Simulation summary

compound, space group, case, functional, remark, result
Si(001)-2×1 with all other surface sites capped by H, -, "band of the umbrella of GeH3 bonded to Si (2 modes per cell) at the reacting site after the step Ge2H6(g) → GeH3* + GeH3* (at the two atoms of one dimer (bare Si and bare Si)), lateral cell size 2.4 nm²", rev-vdW-DF2, the product may have lower forms, harmonic wavenumber (intensity-weighted mean) 746 cm-1
hydroxylated (-111) surface of monoclinic ZrO2 with 4.5 bridging OH groups per nm², -, "surface O atom (bonded to Zr, and to Zr of the adsorbate; accepting an H bond from O; 0.3 Å above the adsorbate-free surface's top heavy atom) beside the adsorbed product of the step O-H* + Zr(NEtMe)4 → O-Zr(NEtMe)3* + HNEtMe, adsorbed at a surface density of 0.75 × 10¹⁴ per cm²", r²SCAN ΔSCF on r²SCAN+rVV10 geometries, "its lab check passed, but had no case like this; the product may have lower forms", "core-level O 1s binding energy (from the vacuum level of the adsorbate-free surface, calibrated to one measured line) 534.35 eV; core-level O 1s binding-energy shift (relative to the substrate's own line) -0.31 eV; initial-state part of the O 1s shift (relative to the substrate's own line) -0.25 eV; final-state (screening) part of the O 1s shift (relative to the substrate's own line) -0.06 eV"
the reaction CH2C(C)CH* + O* → CH2C(C)C* + OH* on Ru(0001), -, -, optB88-vdW//rev-vdW-DF2, the same calculation in rev-vdW-DF2 missed its lab check, activation barrier from the separately adsorbed reactants 1.96 eV
the gas-phase dissociation InMeF(dmp)⁻ (rearranged) → InF(dmp) + CH3⁻, -, dmp: 3-dimethylaminopropyl, ωB97M-V//ωB97X-D3(BJ), not checked against measurements; the ion is at best metastable; a dipole-bound anion wouldn't show in this basis, dissociation energy at 0 K 2.61 eV
"silicon dangling bond with two N neighbors and one O neighbor, near the interface between Si(001) and Si2N2O", -, "3.4 Å into the amorphous Si2N2O from interface 2, total charge 0, reaction: Si-F + H2O → Si-OH + HF", r²SCAN + harmonic transition-state theory, "one path at one site in one model; the end differs between HSE06 and r2SCAN; only H's modes are counted, with one too many at the saddle; no tunnelling; not checked against measurements", "kinetic isotope effect on the reverse rate, hydrogen over deuterium (at 125 °C) 1.6; kinetic isotope effect on the reverse rate, hydrogen over deuterium (at 400 °C) 1.3"
exchange reaction MoOF4(g) + Si2H6(g) → MoH(O)F3(g) + SiH3SiH2F(g), -, -, CCSD(T)//ωB97X-D3(BJ), not checked against measurements, reaction enthalpy at 298 K -9.4 kJ/mol
"SiF3N(CH3)2* on Si-terminated TiSi2(021) (C49 phase, cell with a < c < b)", -, -, optB88-vdW//rev-vdW-DF2, the same calculation in rev-vdW-DF2 missed its lab check, "adsorption energy (negative if bound) -0.63 eV; formation energy (against CH4(g), NH3(g), SiH4(g), HF(g) and H2(g)) -3.41 eV"
aqueous [Cr(C6H5N3)(H2O)5]³⁺ ion, -, "octahedral, quartet, ligand bound by 1 ring N, protonated at ring N; ligand, in any protonation state: benzotriazole", B3LYP-D4/C-PCM with no outer waters, -, O-H bond length of the most positive H 0.975 Å; zero-point energy 622.2 kJ/mol; coordination number of Cr 6
rearranged NH2- and NH-terminated amorphous Si3N4 surface in which 2.6 NH2 groups per nm² have been replaced by chlorine, -, "reaction NH2(surface) + HCl(g) → Cl(surface) + NH3(g), lateral cell area of 1.16 nm²", HSE06//r²SCAN+rVV10, not checked against measurements; its edge-sharing tetrahedra may be unusually reactive; one patch of a glass that a learned potential made, mean reaction energy (from zero up to this coverage) -0.42 eV; mean reaction energy (from 1.7 per nm² up to this coverage) -0.29 eV
gas-phase dissociative electron attachment e⁻ + V(OMe) → V + OCH3⁻, -, -, CCSD(T)//ωB97X-D3(BJ), not checked against measurements; a ground state's spin is unsure, thermochemical threshold energy at 0 K 2.34 eV
interstitial O2 molecule in amorphous In-Ga-Zn oxide (In:Ga:Zn = 2:3:1), -, "charge -2, as a peroxide ion, with O bonded to Ga at 1.99 Å, In at 2.28 Å, In at 2.52 Å, and O bonded to In at 2.28 Å, In at 2.29 Å, In at 2.52 Å", r2SCAN, a learned potential made the glass, "O-O bond length 1.490 Å; highest harmonic wavenumber of the defect's atoms, with the host held 870 cm-1; mean Bader charge of that O -0.73 e"
low-density amorphous InGaZnO4 (5.53 g/cm³), -, "O atom (bonded to 1 In, 1 Ga and 1 Zn at 1.85 to 2.08 Å), pristine, quenched model 4", r2SCAN, such values missed their lab check; a learned potential made the glass, quadrupole coupling C_Q of ¹⁷O 3.69 MHz; field-gradient asymmetry η 0.67
a single Co adatom on one layer of pseudomorphic Co on Cu(100), -, -, transition-state theory on r²SCAN+rVV10 with PBEsol's prefactor, "not checked against measurements; the added element's arrangement is assumed; the prefactor is assumed, and may be tenfold off", rate per path of exchange with a surface atom (25 °C) 9.3e-06 s⁻¹; rate per path of exchange with a surface atom (100 °C) 0.031 s⁻¹; rate per path of exchange with a surface atom (250 °C) 330 s⁻¹; rate per path of exchange with a surface atom (400 °C) 55000 s⁻¹
alpha-quartz SiO2, -, "Fe substitutional on Si (Fe(Si)), ground-state configuration in each charge state", HSE06, the supercell may bias an open shell's anisotropy; not checked against measurements, "slope of the formation energy with tensile biaxial strain in the (001) plane (charge 0) -13 meV/%; slope of the formation energy with tensile strain under uniaxial stress along [100] (charge 0, minimum over orientations) -14 meV/%; slope of the formation energy with tensile strain under uniaxial stress along [100] (charge 0, maximum over orientations) 9 meV/%"
ScCl⁻ + O dissociation channel of electron attachment to an isolated ScOCl molecule, -, -, CCSD(T)//ωB97X-D3(BJ), not checked against measurements, thermochemical threshold energy at 0 K 5.95 eV
wurtzite-structure AlN containing 8.33 at.% lithium and 8.33 at.% phosphorus relative to total cations, -, "zero pressure, one Al40Li4P4N48 SQS", HSE06, this method missed its lab check, calculated band gap (counting any defect levels) 2.78 eV
amorphous Ga-Zn mixed oxide with a molar Ga-to-Zn ratio of 1:5, -, "random atom, no defects", HSE06 ΔSCF on r²SCAN geometries, not checked against measurements; a learned potential made the glass, "core-level O 1s binding-energy shift (relative to its element's mean in the defect-free film, highest of 16 sites) 0.71 eV; scatter (1σ) of the core-level O 1s binding-energy shift (over 16 sites) 0.32 eV; core-level O 1s binding-energy shift (relative to its element's mean in the defect-free film, mean over the 8 sites where it's bonded to 1 Ga and 3 Zn) 0.13 eV; core-level O 1s binding-energy shift (relative to its element's mean in the defect-free film, mean over the 4 sites where it's bonded to 4 Zn) 0.07 eV; core-level Zn 2p binding-energy shift (relative to its element's mean in the defect-free film, mean over 4 sites) 0.29 eV; core-level Zn 2p binding-energy shift (relative to its element's mean in the defect-free film, lowest of 4 sites) -0.11 eV"
gaseous Zn(OiPr), -, name: isopropoxozinc, ωB97X-D3(BJ), -, zero-point energy 2.658 eV
c-BN, -, "P in an interstitial position (P(i)), atoms exchanged with reservoirs of the pure elements", r²SCAN with HSE06 band edges, a lower state may be missing; the guest may have taken a host atom's site; not checked against measurements, formation energy with Fermi level in mid gap 14.74 eV; most stable charge with Fermi level in mid gap 1 e
monoclinic HfO2, P21/c, "La on Hf's site, charge +2, spin 3/2, about C1 symmetry, nucleus: O with 3 Hf at 2.13 to 2.17 Å, 1 La at 2.37 Å and 1 O at 2.37 Å, 2.37 Å from the atom with the most spin", r²SCAN on HSE06 geometries, "a lower, rearranged state exists; in a test radical the isotropic part was over 25% off the all-electron value", isotropic ¹⁷O hyperfine coupling a -2.99 MHz; axial ¹⁷O hyperfine coupling b (A∥ = a + 2b) -3.89 MHz
product complex of the gas-phase reaction Hf(CH3)2Cp2 + Si(OH)2(OSiH3)2 → Hf(OSi(OH)(OSiH3)2)(CH3)2Cp + CpH, -, singlet; second reactant: a molecular model of a geminal silanol; surface modeled: silica, ωB97M-V//ωB97X-D3(BJ), not checked against measurements, enthalpy at 298 K relative to the separated reactants -44.2 kJ/mol
SiF4 adsorbed on Si-terminated PtSi(011) (axes b < a < c), -, -, RPBE//rev-vdW-DF2, the same calculation in rev-vdW-DF2 missed its lab check, "adsorption energy (negative if bound) 0.10 eV; formation energy (against HF(g), SiH4(g) and H2(g)) -4.53 eV"
B3-type GaN with cation-site occupancies of 16.7% Ca and 16.7% Ti, -, "zero pressure, one Ga32Ca8Ti8N48 SQS", HSE06 on r²SCAN+rVV10 geometries, not checked against measurements, energy relative to the wurtzite phase 48.0 meV per formula unit
otherwise hydrogen-covered germanium (110) face, -, "band of the bend of GeH bonded to three Ge (4 modes per cell) at the reacting site after the step SiH4(g) → SiH3* + H* (at two bonded surface atoms (bare Ge and bare Ge)), lateral cell size 1.4 nm²", rev-vdW-DF2, not checked against measurements; the product may have lower forms, "infrared intensity (per cell, field normal to the surface) 3.3 km/mol"